Compound & Symmetry & Functional & Remark & Formation energy [eV per atom] \\
\hline
monoclinic AlIn2GaTeSe3 & Cm & r2SCAN+rVV10 & doubtful: it includes the strain energy of another functional's geometry & -0.61 \\